Computed values

LDA gives CrCo3 (space group Pmmm) a density of states within about 0.2 eV of the Fermi energy of 1.341 states/eV per atom, an average Fermi velocity of 2.527 10⁵ m/s, a spin polarisation of the electronic states near the Fermi level of -25.91 % and a maximum local spin moment of 1.180 μ_B.
TM gives Cs2Cd2SbBi (space group P4mm) a density of states within about 0.2 eV of the Fermi energy of 0.088 states/eV per atom.
r²SCAN gives FeCo2Pt4Ni (space group P2/m) a density of states within about 0.2 eV of the Fermi energy of 0.760 states/eV per atom, a spin polarisation of the electronic states near the Fermi level of -61.81 % and a maximum local spin moment of 3.251 μ_B.
PBEsol predicts that Sc2HfNiCu2Al3 (space group Amm2) (+2.4% biaxial strain in the (001) plane) has a density of states within about 0.2 eV of the Fermi energy of 0.631 states/eV per atom, a strain energy of 10.24 meV atom⁻¹ and a mean in-plane normal stress in the tension-positive convention of 4.197 GPa.
r2SCAN+rVV10 gives TiSe (space group Pnma) a density of states within about 0.2 eV of the Fermi energy of 0.523 states/eV per atom.
HSE06 gives PtSn4 (space group Ccce) (uniaxially strained by -0.5% along [100]) a density of states within about 0.2 eV of the Fermi energy of 0.241 states/eV per atom, a strain energy of 0.206 meV atom⁻¹ and a σ (uniaxial, tension positive) of -0.616 GPa.
LDA gives Nb2WMo4 (space group Fmm2) (6 GPa) a density of states within about 0.2 eV of the Fermi energy of 0.548 states/eV per atom.
rev-vdW-DF2 gives 3R-NbS2 (space group R3m) a density of states within about 0.2 eV of the Fermi energy of 0.935 states/eV per atom and an average Fermi velocity of 2.264 10⁵ m/s.